Computed values

With r²SCAN, we obtain for Cu2SiS3 [Imm2, orthorhombic] (temperature: 600, doping: 20) a two-signed thermopower at 600 K of 48 μV K⁻¹ and a PF(best axis)/PF(polycrystal) for hole doping of 2.16.